* initial complex of RhCl3 with AlI3 on the gas-phase ligand-exchange pathway to RhCl2I + AlClI2, spin singlet: r²SCAN-D4//ωB97X-D3(BJ) (remark: not checked against measurements; a ground state's spin is unsure) enthalpy at 298 K relative to the separated reactants -44.1 kJ/mol
* Si2Ta (P6222, hexagonal), Co_Ta: RPBE (remark: it's magnetic in only some functionals) local magnetic moment of the Co defect atom along the cell's 0.00 μB
* intralayer S interstitial in free-standing monolayer GaS: r²SCAN+rVV10 + SOC (remark: such values missed their lab check) transition level above valence band (0/-1) 3.05 eV, transition level below conduction band (0/-1) -0.25 eV, transition level relative to the vacuum level (0/-1) -3.44 eV, transition level above valence band (+2/0) -0.41 eV, transition level below conduction band (+2/0) 3.21 eV, transition level relative to the vacuum level (+2/0) -6.90 eV
* gas-phase reaction MoCl5 + SiH3OSiOSiH3 → Mo(SiCl(OSiH3)2)Cl4, second reactant: a molecular model of a twofold Si, which is a silylene; surface modeled: silica: r²SCAN-D4//ωB97X-D3(BJ) (remark: not checked against measurements; the new group bends back onto the metal, which a surface may not allow) reaction enthalpy at 298 K -216.0 kJ/mol
* wurtzite AlN with Y on 16.7% of the cation sites, (0001) film at -2% biaxial strain, one quasi-random Al40Y8N48 cell: r²SCAN+rVV10 mean Born effective charge of Al (perpendicular to c) 2.56 e, mean Born effective charge of Al (along c) 2.68 e, mean Born effective charge of Y (perpendicular to c) 3.27 e, mean Born effective charge of Y (along c) 3.38 e, mean Born effective charge of N (perpendicular to c) -2.68 e, mean Born effective charge of N (along c) -2.80 e
* RhSi (Pnma, orthorhombic), Rh_i: DFT (PBEsol) (remark: the same calculation in r2SCAN missed its lab check on diffusion in compounds; a lower path may exist) migration barrier (along a) 2.03 eV, activation energy of diffusion, formation plus migration (along a, stoichiometric crystal at 300 °C) 5.13 eV, migration barrier (along c) 2.03 eV, activation energy of diffusion, formation plus migration (along c, stoichiometric crystal at 300 °C) 5.13 eV
* InGaZnO4 in a low-density amorphous state at 5.24 g/cm³, Zn atom (bonded to 4 O; 3.14 Å from the defect) at an O vacancy holding one H (charge -1; as H on metal; the missing O was bonded to 2 In and 2 Zn; nearest metals In at 1.7 Å, Zn at 1.8 Å, In at 2.1 Å, Zn at 2.3 Å and Ga at 3.4 Å): r2SCAN meta-GGA (remark: not checked against measurements; a learned potential made the glass; it may ionize in a larger cell; metals trap two of the electrons, and in HSE06 such forms are almost never as stable as charge +1; without the cell's charged background, about 0.2 eV higher per unit of positive charge; with the core hole its sign may differ) initial-state Zn 1s binding-energy shift (relative to its element's mean in the defect-free film) -0.27 eV, initial-state Zn 1s binding-energy shift (relative to the same atom without the defect) -0.20 eV
* Pt (Fm-3m, cubic), unsupported (100) film with a thickness of 1.18 nm, made, d = 6 ML, current parallel to [001], T = 300 K: PBEsol + non-self-consistent spin-orbit coupling (remark: not checked against measurements) ballistic conductance per width 19.2 G₀/nm, ballistic conductance per cross-sectional area 1.27 ×10¹⁵ S/m², ratio to the bulk's ballistic conductance per area 0.719, ratio to the bulk's conductivity (at the same constant relaxation time) 0.539
* the reaction CH3CH2CHC* → CH3CHCHC* + H* on Ir(111): harmonic transition-state theory on r²SCAN+rVV10//rev-vdW-DF2 (remark: the same calculation in rev-vdW-DF2 missed its lab check on barriers) log10 of the forward rate constant in s⁻¹ (200 °C) 6.4, log10 of the forward rate constant in s⁻¹ (300 °C) 7.6, log10 of the forward rate constant in s⁻¹ (400 °C) 8.4, log10 of the backward rate constant in s⁻¹ (300 °C, per site at unit coverages) 6.4
* C11b MoSi2, v_Mo: RPBE (remark: not checked against measurements) lowest principal value of the elastic dipole (positive if it expands the crystal) -4.9 eV, middle principal value of the elastic dipole (positive if it expands the crystal) -4.9 eV, highest principal value of the elastic dipole (positive if it expands the crystal) -0.9 eV
* α-Ga2O3 (R-3c), Zr on Ga's site, charge +1, no free-carrier scattering, 1e20 defects/cm³, 300 K, relaxation-time approximation: PBEsol (partly with r²SCAN force constants) + T-matrix and Boltzmann transport (remark: the same calculation in r2SCAN missed its lab check on dopants that give free carriers; the defect's scattering is probably a little low) phonon frequency (below which 50% of the heat is carried) 2.4 THz, phonon mean free path (below which 50% of the heat is carried) 62 nm
* substitutional defect C_Se in an unsupported 1T-PtSe2 sheet one monolayer thick: r²SCAN+rVV10 (remark: depends on the cell's size; not checked against measurements) formation energy when neutral (from graphite and solid Se) 3.85 eV
* AlN, Ru_i, at the energy minimum of the migration path: DFT (PBEsol) (remark: a rival form or path lies close; not checked against measurements) lowest principal value of the elastic dipole (positive if it expands the crystal) (charge +2, Fermi level at the valence band top) 11.2 eV, middle principal value of the elastic dipole (positive if it expands the crystal) (charge +2, Fermi level at the valence band top) 11.2 eV, highest principal value of the elastic dipole (positive if it expands the crystal) (charge +2, Fermi level at the valence band top) 18.5 eV
* third transition state in the aqueous cleavage of the Si-N bond of Si(NH2)2F-NHSiH3 (a cluster model of silicon nitride) by acid hydrolysis with H3O⁺, 1 further explicit water, etchant at 1 mol/L, associative path; at this point: Si-O forms and H transfer: B3LYP-D4/C-PCM Si-N distance (bond to the leaving group) 1.874 Å, magnitude of the imaginary frequency 1342 cm-1, Si-O distance (forming bond) 1.927 Å, angle between the forming bond and the bond to the leaving group 76 degrees
* cubic AsB (F-43m, cubic), Mg_i, defect charge of +2: HSE06 hybrid DFT (remark: from a small supercell, whose images affect the defect strongly) on-site force constant of Mg (in any direction) 16.5 eV/Å²
* CH4 adsorbed on the hydroxylated (-111) surface of monoclinic HfO2 carrying 2.3 terminal OH, 2.3 bridging OH and 2.3 H2O per nm², intact molecule, surface coverage 0.76 nm^-2: r²SCAN+rVV10 net Bader charge on the adsorbate 0.00 e, vacuum level shift on adsorption -0.09 eV
* GaAs (F-43m) with Ge replacing 1.56% of the As atoms (3.4×10²⁰ cm⁻³), neutral dopants on a regular lattice, r2SCAN cell of the dopant-free crystal, SOC off: LAK on r²SCAN geometries (remark: not checked against measurements) shift on doping of the lowest level into which the valence band edge splits -0.409 eV, spectral weight of the lowest level into which the valence band edge splits 8 %, shift on doping of the second-lowest level into which the valence band edge splits 0.087 eV, spectral weight of the second-lowest level into which the valence band edge splits 91 %
* O vacancy holding one H in amorphous Ga-Zn oxide (Ga:Zn = 1:2), 4 sites averaged, local shell Ga2Zn1: HSE06 hybrid DFT (remark: a learned potential made the glass; not checked against measurements) lowest single-hop barrier (charge +1, from H on metal to a hydroxyl) 1.41 eV, lowest single-hop barrier (charge +1, H moves among the metals) 1.62 eV
* polar orthorhombic (Pca21) HfO2 with La on 3.12% of the cation sites and Nb on 3.12% of the cation sites, stress-free, one quasi-random Hf30LaNbO64 cell: r²SCAN+rVV10 (remark: not checked against measurements) Hill bulk modulus 219 GPa, Hill shear modulus 115 GPa
* polar o-HfO2 with 18.8% of the cations replaced by Fe and 4.69% of the O sites left vacant as compensation, cell and ions relaxed to zero stress, single Hf26Fe6O61 SQS cell, single-domain state, 1 along the long axis, 3 along P measured from the fluorite phase: r2SCAN meta-GGA (remark: not checked against measurements) piezoelectric constant e33 -1.38 C/m², piezoelectric constant e31 -1.82 C/m², piezoelectric constant e32 -1.39 C/m², piezoelectric constant e15 -0.17 C/m², piezoelectric constant e24 0.53 C/m²
* otherwise hydrogen-terminated Si(001) 2x1 surface with rebonded SB-type steps, reaction SiH3CH3(g) → SiH2CH3* + H* (dissociative adsorption; SiH2CH3 goes to the Ge atom and H to the Si atom) at two neighbouring rebonded atoms at a step's foot (bare Si and bare Ge), 4.73 nm² surface cell: HSE06-D3(BJ)//r²SCAN+rVV10 (remark: r2SCAN+rVV10 missed its lab check on barriers) activation barrier (from the adsorbed state) 0.27 eV, transition-state energy (relative to the separated reactants) -0.41 eV, reverse barrier 2.08 eV
* amorphous In-Zn-O with In:Zn = 5:1, In atom (bonded to 6 O at 2.04 to 2.50 Å), quenched structure 1, no defects: r2SCAN meta-GGA (remark: such values missed their lab check, which had only other elements; a learned potential made the glass) quadrupole coupling C_Q of ¹¹⁵In -307 MHz, field-gradient asymmetry η 0.64
* hydroxylated bixbyite In2O3(111), with 3.4 bridging OH per nm², C atom (in C9H24HfN3; bonded to 3 H and N; C-N 1.46 Å; one of 2 alike) of the adsorbed product of the step O-H* + Hf(NEtMe)4 → O-Hf(NEtMe)3* + HNEtMe, coverage 0.56 per nm²: r²SCAN+rVV10 (remark: the product may have lower forms) shortest bond length C-H 1.09 Å, longest bond length C-H 1.10 Å, height above the adsorbate-free surface's top heavy atom 2.7 Å
* gaseous Ta(iPr)Cl4⁺, doublet, cation of: tetrachloro(isopropyl)tantalum: ωB97X-D3(BJ) zero-point energy 2.657 eV